Calculated properties

Crystal & Symmetry & Functional & Reflectivity (450 nm) [%] & Reflectivity (550 nm) [%] & Reflectivity (633 nm) [%] & Reflectivity (650 nm) [%] \\
\hline
Y2MgCoC & P4/mmm & r²SCAN & 50 & 48 & 50 & 50 \\
tetragonal IrCuSn$_4$ & I4/mcm, tetragonal & r²SCAN & 59 & 60 & 59 & 60 \\
tetragonal BaAg$_2$Ga$_2$ & P4/nmm, tetragonal & r²SCAN & 63 & 70 & 68 & 68 \\
orthorhombic Mg$_2$NiRuSb$_2$ & Ibam, orthorhombic & r²SCAN & 35 & 33 & 35 & 36 \\
Na2RaSn & Pmmn & r²SCAN & 48 & 52 & 53 & 54 \\
tetragonal La$_5$AgAu$_4$ & P4/mmm, tetragonal & r²SCAN & 49 & 68 & 57 & 56 \\
tetragonal Cu$_5$Zn$_4$Ga & P4/mmm, tetragonal & r²SCAN & 57 & 57 & 64 & 70 \\
hexagonal BaPd$_6$As$_4$ & P-6m2, hexagonal & r²SCAN & 42 & 44 & 53 & 55 \\
trigonal EuCd$_2$P$_2$ & P-3m1, trigonal & r²SCAN & 42 & 35 & 33 & 33 \\
CaPtGe2 & Immm & r²SCAN & 44 & 48 & 50 & 50 \\
cubic FeCoGaSi & F-43m, cubic & r²SCAN & 44 & 50 & 52 & 52 \\
TiPdSi & Pnma & r²SCAN & 52 & 52 & 55 & 56 \\
hexagonal Sc$_5$In$_3$ & P6$_3$/mcm, hexagonal & r²SCAN & 40 & 46 & 54 & 57 \\
Pd6GaAl & Cmmm & r²SCAN & 54 & 58 & 60 & 61 \\
orthorhombic HoGa & Cmcm, orthorhombic & r²SCAN & 37 & 45 & 47 & 47 \\
rhombohedral CaMgPd$_4$Sn$_2$ & R-3m, rhombohedral & r²SCAN & 39 & 47 & 58 & 59 \\
La5PdAg4 & P4/mmm & r²SCAN & 44 & 52 & 46 & 48 \\
tetragonal Sr$_2$MgIn$_8$ & P4/mmm, tetragonal & r²SCAN & 78 & 79 & 80 & 80 \\
orthorhombic Ca$_2$Rh$_5$Ge$_4$ & Fmmm, orthorhombic & r²SCAN & 43 & 51 & 56 & 57 \\
rhombohedral Au$_2$SiBi & R-3m, rhombohedral & r²SCAN & 77 & 76 & 77 & 77 \\
trigonal CaScAu$_2$Ga$_2$ & P-3m1, trigonal & r²SCAN & 43 & 51 & 51 & 50 \\
rhombohedral LaCu$_9$Ag$_2$ & R-3m, rhombohedral & r²SCAN & 54 & 57 & 64 & 66 \\
GaSnS2 & I4/mcm & r²SCAN & 23 & 31 & 34 & 34 \\
orthorhombic La$_2$Ir$_2$CuSi$_3$ & Amm2, orthorhombic & r²SCAN & 40 & 46 & 48 & 47 \\